Simulation summary

r²SCAN-D4//PBE0-D3(BJ) gives the gas-phase reaction cyclo[C(CH3)CH2CH2CH2CH2CH] → cyclo[C(CH3)CCHCH2CH2CH2] + H2 (remark: not checked against measurements) an enthalpy of reaction at 298 K of 286.8 kJ/mol.
r²SCAN-D4//ωB97X-D3(BJ) gives the gas-phase reaction Si(OCH3)3(CH2CH2CH3) + B(OH)(OSiH3)2 → Si(OCH3)2(CH2CH2CH3)(OB(OSiH3)2) + CH3OH (second reactant: a molecular model of boron's hydroxyl; surface modeled: silica) (remark: not checked against measurements) a ΔH_rxn at 298 K of -9.7 kJ/mol.